- ordered Hf0.5Zr0.5O2 (#7), nearest-neighbor F_O–Ga_Hf pair, polar orthorhombic phase, Hf and Zr in alternate (001) planes, charge +1, spin 1/2, on the O site with 2 Hf and 1 Zr at a mean 2.11 Å, about C1 symmetry, nucleus: Hf with 7 O at 2.01 to 2.40 Å, 2.4 Å from the atom with the most spin: r2SCAN on HSE06 geometries (remark: a lower, rearranged state exists; the isotropic part lacks core polarization) isotropic hyperfine coupling constant of ¹⁷⁷Hf -10.7 MHz, dipolar ¹⁷⁷Hf hyperfine coupling constant T (A∥ = a_iso + 2T) -0.71 MHz
- HfO2 (#29), nearest-neighbor F_O–Y_Hf pair, charge +1, spin 1/2, on the O site with 3 Hf at a mean 2.10 Å, about C1 symmetry, nucleus: Hf with 7 O at 2.03 to 2.28 Å, 4.54 Å from the atom with the most spin: DD-PBE0 on HSE06 geometries (remark: the electron may be partly the host's own; the isotropic part lacks core polarization) isotropic hyperfine coupling constant of ¹⁷⁷Hf 2.62 MHz, dipolar ¹⁷⁷Hf hyperfine coupling constant T (A∥ = a_iso + 2T) 2.10 MHz
- sapphire (Al2O3), nearest-neighbor Ca_Al–Hf_Al pair, charge -1, spin 1/2, about C3 symmetry, nucleus: Hf with 6 O at 2.06 to 2.13 Å, part of the defect and with the most spin: DD-PBE0 on HSE06 geometries (remark: hardly checked against measurements for such a metal; the orbital term is left out, and may be large; the isotropic part lacks core polarization) isotropic hyperfine coupling constant of ¹⁷⁷Hf 35.4 MHz, dipolar ¹⁷⁷Hf hyperfine coupling constant T (A∥ = a_iso + 2T) 11.3 MHz
- zircon-type HfSiO4, Co_Hf defect, charge -2, spin 3/2, about Cs symmetry, nucleus: Hf with 8 O at 2.04 to 2.33 Å, 3.5 Å from the atom with the most spin: DFT-HSE06 (remark: hardly checked against measurements for such a metal; the isotropic part lacks core polarization) isotropic hyperfine coupling constant of ¹⁷⁷Hf -0.73 MHz, dipolar ¹⁷⁷Hf hyperfine coupling constant T (A∥ = a_iso + 2T) 0.07 MHz